r²SCAN gives a (0001)-cut slab of Co-Ni compound CoNi2 (slab thickness ca. 12 Å, Miller indices {111} referred to the underlying cubic lattice) a net magnetization of 1.11 μ_B/atom.
DFT-LDA gives a (111)-cut slab of Dy-Al compound DyAl3 (t ≈ 7 Å, outermost Dy atoms replaced with La) (remark: doubtful) a net magnetization of 0.41 μ_B/atom.
HSE gives a (0001)-cut slab of Rh-Ni compound Rh2Ni3 (approximately 10 Å thick, {111} in cubic notation, with cobalt replacing the outermost nickel) a net magnetization of 1.38 μ_B/atom.
GGA-PBEsol predicts that the (110) surface of Fe-Pt-Pd compound Fe3PtPd2 [Pmmm] (4.3 Å slab) has a net magnetization of 1.72 μ_B/atom.
r²SCAN predicts that the (100) surface of SrMn2C2 (strontium manganese carbide) [I4/mmm] (3.5 Å slab) has a net magnetization of 0.55 μ_B/atom.
r²SCAN gives the Co-V compound CoV [Pm-3m] a net magnetization of 0.98 μ_B/atom.
optPBE-vdW gives the (110) surface of PtNi5 [P4/mmm] (7.3 Å film) a net magnetization of 0.58 μ_B/atom.
PBEsol+SOC gives the (110) surface of Ti-Mn-Ir-Zn compound TiMnIrZn [F-43m] (4.2 Å slab) (remark: doubtful) a net magnetization of 0.75 μ_B/atom.